Calculated properties

When InBa3N (C2/m, no. 12) is calculated with rev-vdW-DF2, the volume is 34.9 Å^3/atom.
When Zr3TcPd2 (P4/mmm) is calculated with r2SCAN meta-GGA, the volume is 18.3 Å^3/atom.
When the (100) surface of Ag2GeTe2S (Cmc21) is calculated with r²SCAN+rVV10, the surface formation energy is 0.22 J m⁻².
We ran r²SCAN+rVV10 on the (01-12) surface of CsBrF6 (R-3) and found that its surface formation energy is 0.21 J m⁻².
We ran r²SCAN+U on CrAg2O2 (P-3m1, no. 164) and found that its volume is 13.1 Å^3/atom.
When DyTl2Cl5 (Pnma, no. 62) is calculated with r²SCAN+rVV10, the volume is 26.9 Å^3/atom.
We ran r2SCAN meta-GGA on PbSi3O8 (P3_221, no. 154) and found that its magnetic moment is 0.00 Bohr magnetons per atom.
When hexagonal ditungsten trinitride is calculated with vdW-DF-cx, the magnetic moment is 0.00 Bohr magnetons per atom.